With PBEsol, we obtain for a thin (001)-oriented layer of ZrAuAl2 (approximately 13 Å thick, indexed in the ordered unit cell, with In on the outermost Al sites) a workfunction of 4.12 eV.

With r2SCAN, we obtain for a (100)-oriented orthorhombic Fe5B2 surface (#65) (4.3-Å-thick slab) a workfunction of 4.09 eV.

Calculations on Hf substituting for Nb (Hf_Nb) in triclinic Ti3Nb2Ru5 (#2) (1 in every 6 substituted) with HSE06 yield a substitution energy E_sub of -1.22 eV.

Calculations on a (10-10)-oriented rhombohedral Sc4Rh2NiGa surface (#166) (3.9-Å-thick slab) with PBEsol yield a D(E) averaged from about 0.2 eV below to about 0.2 eV above EF of 0.794 states/eV per atom.